Calculated properties

gas-phase bond fission of WO2(NH2) yielding WO(NH2) + O | ωB97M-V//ωB97X-D3(BJ) (remark: not checked against measurements) | bond dissociation energy at 0 K 7.39 eV